Calculated properties

Within PBEsol, CdHg4S5 in R3m is found to have a V/N of 25 Å³ per atom.
Within SevenNet-0 (machine-learned potential), hexagonal Bi₂GaInS₆ in P-6m2 (+1.5% uniaxial strain along [0001]) is found to have an E(ε) − E(0) of 0.896 meV per atom and a uniaxial stress σ (positive in tension) of 0.768 GPa.